Crystal  Case  Method  Remark  Result
gaseous SiMe2(iPr)  name: isopropyldimethylsilicon  PBE0-D3(BJ)//ωB97X-D3(BJ)  not checked against measurements  vertical IP 7.13 eV; adiabatic IE 6.12 eV; vertical electron affinity (VEA) 0.20 eV; anion VDE 1.36 eV
gaseous SnCl3(OSiH3)  name: trichloro(siloxo)tin  r²SCAN-D4//ωB97X-D3(BJ)  not checked against measurements  vertical IP 10.63 eV; vertical electron affinity (VEA) 1.18 eV; electron affinity (adiabatic) 2.56 eV; anion VDE 3.74 eV
gaseous GaMe2(CH2Ph)  name: (benzyl)dimethylgallium  PBE0-D3(BJ)//ωB97X-D3(BJ)  -  vertical IP 7.84 eV
gaseous Te(tBu)  name: (tert-butyl)tellurium  CCSD(T)//ωB97X-D3(BJ)  not checked against measurements  vertical IP 8.01 eV; adiabatic IE 7.97 eV; vertical electron affinity (VEA) 1.77 eV; electron affinity (adiabatic) 1.83 eV; anion VDE 1.84 eV
gaseous HfCl2(OiPr)  name: dichloro(isopropoxo)hafnium  B2GP-PLYP-D3(BJ)//ωB97X-D3(BJ)  not checked against measurements  vertical IP 7.22 eV; adiabatic IE 6.92 eV; vertical electron affinity (VEA) 0.90 eV; electron affinity (adiabatic) 0.93 eV; anion VDE 1.03 eV
gaseous IrS3  name: iridium trisulfide  ωB97M-V//ωB97X-D3(BJ)  not checked against measurements; unsure, as CCSD(T) disagrees; the double hybrid and the other functionals disagree; spin-contaminated  vertical IP 8.81 eV
gaseous GaCl2  name: gallium dichloride  CCSD(T)//ωB97X-D3(BJ)  not checked against measurements  vertical IP 9.28 eV; adiabatic IE 8.12 eV; vertical electron affinity (VEA) 2.49 eV; electron affinity (adiabatic) 3.10 eV; anion VDE 3.72 eV
gaseous CF2=C=CF2  name: tetrafluoroallene  CCSD(T)//ωB97X-D3(BJ)  -  vertical IP 11.24 eV; adiabatic IE 10.22 eV; electron affinity (adiabatic) 0.51 eV
gaseous Ga(O2CH)  name: (formato)gallium  B2GP-PLYP-D3(BJ)//ωB97X-D3(BJ)  not checked against measurements  vertical IP 9.50 eV; adiabatic IE 9.28 eV; adiabatic electron affinity (AEA) for forming the rearranged anion 0.10 eV; anion vertical detachment energy (after anion rearrangement) 0.65 eV
gaseous SiH3(SH)  name: (sulfanyl)silane  PBE0-D3(BJ)//ωB97X-D3(BJ)  not checked against measurements  vertical IP 9.83 eV; adiabatic IE 9.58 eV
gaseous SnCl3(NEt2)  name: trichloro(diethylamido)tin  r²SCAN-D4//ωB97X-D3(BJ)  not checked against measurements  vertical IP 8.52 eV; vertical electron affinity (VEA) 0.55 eV; electron affinity (adiabatic) 2.05 eV; anion VDE 3.05 eV
gaseous BeO  name: beryllium monoxide  B2GP-PLYP-D3(BJ)//ωB97X-D3(BJ)  not checked against measurements  vertical IP 10.11 eV; adiabatic IE 9.90 eV; vertical electron affinity (VEA) 2.09 eV; electron affinity (adiabatic) 2.14 eV; anion VDE 2.15 eV
gaseous MoO(NMe2)2  name: bis(dimethylamido)oxomolybdenum  B2GP-PLYP-D3(BJ)//ωB97X-D3(BJ)  not checked against measurements; spin-contaminated  vertical IP 6.18 eV
gaseous SnBrI2  name: bromodiiodotin  B2GP-PLYP-D3(BJ)//ωB97X-D3(BJ)  not checked against measurements  vertical IP 8.39 eV; adiabatic IE 7.82 eV; electron affinity (adiabatic) 3.92 eV
gaseous CoCl2(PMe3)  name: dichloro(trimethylphosphine)cobalt  ωB97M-V//ωB97X-D3(BJ)  not checked against measurements; spin-contaminated  vertical IP 8.76 eV
gaseous TiCl(OH)3  name: chlorotrihydroxotitanium  PBE0-D3(BJ)//ωB97X-D3(BJ)  not checked against measurements  vertical IP 10.84 eV; adiabatic IE 10.34 eV; vertical electron affinity (VEA) 0.12 eV; electron affinity (adiabatic) 1.08 eV; anion VDE 1.88 eV
gaseous MoH2Cl2  name: dichlorodihydridomolybdenum  ωB97M-V//ωB97X-D3(BJ)  not checked against measurements  vertical IP 9.13 eV; vertical electron affinity (VEA) 1.83 eV; electron affinity (adiabatic) 2.47 eV; anion VDE 2.92 eV
gaseous HfCl2(OEt)  name: dichloro(ethoxo)hafnium  CCSD(T)//ωB97X-D3(BJ)  not checked against measurements  vertical IP 7.29 eV; adiabatic IE 7.05 eV; vertical electron affinity (VEA) 1.01 eV; electron affinity (adiabatic) 1.07 eV; anion VDE 1.14 eV
gaseous AlMe2(NMe3)  name: dimethyl(trimethylamine)aluminium  PBE0-D3(BJ)//ωB97X-D3(BJ)  not checked against measurements  vertical IP 5.68 eV; adiabatic IE 4.70 eV; electron affinity (adiabatic) 0.05 eV; anion VDE 0.58 eV
gaseous MgH(tBu)  name: (tert-butyl)hydridomagnesium  CCSD(T)//ωB97X-D3(BJ)  not checked against measurements  vertical IP 7.97 eV; adiabatic IE 7.31 eV; electron affinity (adiabatic) 0.28 eV; anion VDE 0.73 eV
gaseous SnMeI2  name: diiodo(methyl)tin  PBE0-D3(BJ)//ωB97X-D3(BJ)  not checked against measurements  vertical IP 7.91 eV; adiabatic IE 7.26 eV; electron affinity (adiabatic) 3.12 eV
gaseous In(O)Me  name: methyloxoindium  B2GP-PLYP-D3(BJ)//ωB97X-D3(BJ)  not checked against measurements  vertical IP 8.96 eV; adiabatic IE 8.68 eV; electron affinity (adiabatic) 0.56 eV
gaseous CoCl2(NH3)  name: amminedichlorocobalt  CCSD(T)//ωB97X-D3(BJ)  not checked against measurements  vertical IP 9.47 eV; adiabatic IE 9.16 eV; vertical electron affinity (VEA) 1.29 eV; adiabatic electron affinity EA_ad (anion fragments into a weakly bound complex) 1.56 eV; vertical photodetachment energy of the anion (loosely associated fragments) 2.84 eV
gaseous HfMeCl  name: chloro(methyl)hafnium  r²SCAN-D4//ωB97X-D3(BJ)  not checked against measurements  vertical IP 7.18 eV; adiabatic IE 6.74 eV; vertical electron affinity (VEA) 0.75 eV; electron affinity (adiabatic) 0.80 eV; anion VDE 0.99 eV
gaseous Al(OEt)  name: ethoxoaluminium  ωB97M-V//ωB97X-D3(BJ)  not checked against measurements  vertical IP 8.88 eV; adiabatic IE 8.74 eV
gaseous BF2(OH2)  name: aquadifluoroboron  r²SCAN-D4//ωB97X-D3(BJ)  not checked against measurements  vertical IP 8.18 eV; adiabatic IE 5.90 eV; vertical electron affinity (VEA) 0.15 eV; adiabatic electron affinity EA_ad (anion fragments into a weakly bound complex) 1.26 eV; vertical photodetachment energy of the anion (loosely associated fragments) 2.03 eV
gaseous GaMe(iPr)  name: isopropyl(methyl)gallium  CCSD(T)//ωB97X-D3(BJ)  not checked against measurements  vertical IP 6.76 eV; adiabatic IE 5.82 eV; vertical electron affinity (VEA) 0.73 eV; electron affinity (adiabatic) 1.13 eV; anion VDE 1.41 eV
gaseous GeCl2(PH3)  name: dichloro(phosphine)germanium  B2GP-PLYP-D3(BJ)//ωB97X-D3(BJ)  not checked against measurements  vertical IP 9.19 eV; adiabatic IE 8.55 eV; adiabatic electron affinity EA_ad (anion fragments into a weakly bound complex) 1.15 eV; vertical photodetachment energy of the anion (loosely associated fragments) 1.75 eV
gaseous SiMe3(SH)  name: trimethyl(sulfanyl)silane  B2GP-PLYP-D3(BJ)//ωB97X-D3(BJ)  not checked against measurements  vertical IP 9.25 eV; adiabatic IE 8.93 eV
gaseous IO  name: iodine monoxide  B2GP-PLYP-D3(BJ)//ωB97X-D3(BJ)  not checked against measurements  vertical IP 9.60 eV; vertical electron affinity (VEA) 2.36 eV; electron affinity (adiabatic) 2.43 eV; anion VDE 2.46 eV
gaseous AcOEt  name: ethyl acetate  ωB97M-V//ωB97X-D3(BJ)  -  vertical IP 10.30 eV; adiabatic IE 9.89 eV
gaseous TiPhCl3  name: trichloro(phenyl)titanium  r²SCAN-D4//ωB97X-D3(BJ)  not checked against measurements  vertical IP 9.31 eV; adiabatic IE 8.86 eV; vertical electron affinity (VEA) 1.73 eV; electron affinity (adiabatic) 2.13 eV; anion VDE 2.42 eV